First-principles data

Crystal & Symmetry & Functional & Remark & Double-layer capacitance (RPBE) [μF/cm²] & PZC (RPBE) [V] \\
\hline
Bi$_5$Er$_8$Pb$_3$Te$_{24}$ & Cm & RPBE & on (001) & 12.3 & 0.75 \\
In$_2$Bi$_2$Se$_5$ & P$\bar{3}$m1 & RPBE & on (0001) & 12.0 & -0.13 \\
NiIn3 & Cm & RPBE & on (001) & 19.2 & -1.00 \\
In$_3$Te$_2$ & R$\bar{3}$m & RPBE & on (01−15) & 14.3 & -0.52 \\
GaSn2Bi & I-42d & RPBE & on (112) & 12.6 & -0.92 \\
Cu2Te3 & C2/m & RPBE & on (001) & 13.6 & -0.04 \\
SnSbTe$_3$ & P2$_1$/m & RPBE & on (001) & 13.3 & 0.03 \\
Cu$_3$Ni & Cmmm & RPBE & on (001) & 16.8 & -0.09 \\